Computed values

PET-OMAD-S (machine-learned potential) predicts that LaTa<sub>2</sub>Sn<sub>2</sub> (space group I4/mmm, no. 139) has a bulk modulus of 109 GPa. SevenNet-l3i5+D3(BJ) (machine-learned potential) gives C<sub>6</sub>H<sub>9</sub>InF<sub>3</sub>NO (space group P2<sub>1</sub>/c, no. 14) (remark: doubtful: the cell is unstable against strain in DFT) a bulk modulus of 17 GPa. PBEsol gives BaMnAlIn2 (space group P4/mmm) a bulk modulus of 66 GPa. SevenNet-l3i5 (machine-learned potential) gives VFe<sub>5</sub>Al<sub>4</sub> (space group P4/mmm, no. 123) a bulk modulus of 194 GPa. PET-OMat-S (machine-learned potential) predicts that AlS (space group Pnnm, no. 58) has a bulk modulus of 34 GPa. PBEsol predicts that Ca<sub>3</sub>SnSe<sub>4</sub> (space group P4/mmm, no. 123) has a bulk modulus of 53 GPa. MACE-MPA-0 (machine-learned potential) predicts that Ba3Cu4Sb4 (space group C2/m) has a bulk modulus of 43 GPa. MACE-MPA-0 (machine-learned potential) gives BeHg<sub>3</sub>S<sub>4</sub> (space group P-43m, no. 215) a bulk modulus of 57 GPa. HSE06 gives BaPt<sub>3</sub>Cu<sub>2</sub> (space group P6/mmm, no. 191) a bulk modulus of 129 GPa. PBEsol predicts that Li<sub>2</sub>CaY<sub>3</sub>S<sub>6</sub> (space group C2/m, no. 12) has a bulk modulus of 62 GPa. MACE-MPA-0 (machine-learned potential) predicts that Ga<sub>4</sub>Al<sub>2</sub>AsSb<sub>5</sub> (space group C2, no. 5) has a bulk modulus of 51 GPa. PET-OMat-S (machine-learned potential) predicts that HgMgTe<sub>2</sub> (space group P3m1, no. 156) has a bulk modulus of 34 GPa. PET-MAD-S 1.6 (machine-learned potential) predicts that Rh4AuMg3 (space group I41/amd) has a bulk modulus of 145 GPa. N12 gives Sn<sub>2</sub>PbCdSe<sub>4</sub> (space group Cmmm, no. 65) a bulk modulus of 52 GPa. PET-MAD-S 1.6 (machine-learned potential) gives LiAlS<sub>2</sub> (space group R3m, no. 160) a bulk modulus of 65 GPa. PET-OMat-S+D3(BJ) (machine-learned potential) gives Mg<sub>5</sub>Hg<sub>2</sub>Se<sub>3</sub>Te<sub>4</sub> (space group R3m, no. 160) a bulk modulus of 42 GPa. PET-OMat-S (machine-learned potential) gives ZrAgZn<sub>2</sub> (space group Fm-3m, no. 225) a bulk modulus of 102 GPa. SevenNet-l3i5 (machine-learned potential) predicts that Rh<sub>2</sub>CoPb (space group I4/mmm, no. 139) has a bulk modulus of 159 GPa. r2SCAN gives Nb6FeSb2 (space group P-62m) a bulk modulus of 177 GPa. PET-MAD-S 1.6+D3(BJ) (machine-learned potential) predicts that Bi<sub>4</sub>Sc<sub>4</sub>Se<sub>8</sub>TeS<sub>3</sub> (space group Pm, no. 6) has a bulk modulus of 35 GPa. r2SCAN predicts that CsCl-type UBi has a bulk modulus of 69 GPa. PET-OMat-S (machine-learned potential) gives Ti<sub>2</sub>NbSn (space group P4<sub>2</sub>/mmc, no. 131) (remark: doubtful: the cell is unstable against strain in DFT) a bulk modulus of 120 GPa. PBEsol predicts that ZrHf<sub>2</sub>N (space group P4/nmm, no. 129) has a bulk modulus of 148 GPa. SevenNet-0 (machine-learned potential) predicts that Sc<sub>4</sub>N<sub>2</sub>Se<sub>3</sub> (space group C2/m, no. 12) has a bulk modulus of 70 GPa. HSE06 predicts that wurtsalt ZnZrN<sub>2</sub> has a bulk modulus of 195 GPa. PBEsol gives Co2Pd2Ni (space group I4mm) a bulk modulus of 219 GPa. PET-OMat-S (machine-learned potential) predicts that Co<sub>2</sub>Sn<sub>3</sub> (space group C2/m, no. 12) has a bulk modulus of 88 GPa. PBEsol predicts that VRe<sub>2</sub> (space group Fd-3m, no. 227) has a bulk modulus of 278 GPa. PBEsol predicts that Mn6PtAl (space group Pm-3) has a bulk modulus of 257 GPa. PET-OMat-S (machine-learned potential) predicts that MoCo<sub>3</sub>Si<sub>5</sub> (space group I-4m2, no. 119) has a bulk modulus of 166 GPa. PET-OMat-S (machine-learned potential) gives AgZn2InSe4 (space group Pm) a bulk modulus of 48 GPa. PET-OMAD-S (machine-learned potential) predicts that PdZn4 (space group Immm) has a bulk modulus of 116 GPa.